We ran r2SCAN on orthorhombic Ta₃N₅ and found that its theoretical V(dE_g/dV) is 0.09 eV, its pressure coefficient of the energy gap (dE_g/dp) is -0.3 meV per GPa and its theoretical direct-gap volume deformation potential aV is -0.62 eV.
We ran HSE06 on Mg2Al2S5 (P-3m1) and found that its theoretical band gap is 2.93 eV.